Calculated properties

1. polar orthorhombic (Pca21) HfO2 with Al on 6.25% of the cation sites and compensating vacancies on 1.56% of the O sites, (111) film at +1% biaxial strain, one quasi-random Hf30Al2O63 cell, uniform polarization reversal with the polar and spacer layers swapping roles: DFT-LDA (remark: not checked against measurements) energy barrier for polarization reversal 87.5 meV per formula unit, end-point energy difference of the switching path (final minus initial) at fixed dopant arrangement 28.3 meV per formula unit, ½ΔP on switching, c-axis component 46.5 μC/cm²
2. Si36N22C28H54 model of a-SiCN:H at 39 at% H, one triplet O2 molecule, most stable location in one simulation box, center-to-nearest-atom distance in undisturbed glass: 2.19 Å, shortest contact: O···H 2.48 Å: rev-vdW-DF2 on r2SCAN+rVV10 geometries (remark: not checked against measurements; the glass is a bond-switching model; the search can miss sites where the gas takes an electron or reacts) solution energy (relative to the free gas, negative if bound) -0.18 eV
3. bare (0001) face of ruthenium, (cyclopentadienyl)tris(dimethylamido)hafnium adsorbed on a full inhibitor layer of hexanethiol (bound by HexSH → C6H13S* + ½ H2; 5.7 per nm²), 1.57 nm² of surface per supercell: rev-vdW-DF2//r2SCAN+rVV10 (remark: not checked against measurements) molecular adsorption energy (negative if bound) -0.41 eV
4. cleavage of the Ge–Si bond by HF in water for the Ge(SiH3)3-SiH3 cluster model of SiGe, 3 more waters included explicitly, 1 mol dm⁻³ etchant, proceeds directly with no adduct: ωB97M-V/SMD//B3LYP-D4 (remark: this method missed its lab check) electronic complexation energy (reactant complex minus separated reactants) -18.9 kJ/mol, electronic energy of the transition state relative to the separated reactants (Ge-F forms, Ge-Si breaks and 4 H transfers) 153.6 kJ/mol, E_elec(PC) rel. to isolated reactants -5.7 kJ/mol